[DFT-PBE] ordered SnS0.25Se0.75 [Pm], [001] axis strained uniaxially by -1%: effective mass of electrons = 0.18 m_e
[PBE+D3(BJ)] MoNbS4 [P-6m2], +2.4% biaxial strain in the (0001) plane, other dimensions held: lowest q = 0 optical phonon frequency ν_opt (minus sign if imaginary) = 26.14 cm⁻¹
[DFT-PBEsol] Bi2Hg [P2_1/c], with the lattice vectors of RhBi2: theoretical E_g = 0.00 eV
[DFT (LDA)] TiSi2C3 [P3m1] (remark: doubtful): hole effective mass m_h* harmonically averaged over directions = 0.805 m_e